{"formula": "monoclinic Sn₃GeF₈", "sg": "#5", "xc": "PET-MAD-S 1.6 (machine-learned potential)", "average volume per atom [A^3/atom]": 17.5}
{"formula": "Pt2GeSi", "sg": "Pmn21", "xc": "PET-OMat-S (machine-learned potential)", "average volume per atom [A^3/atom]": 16.1}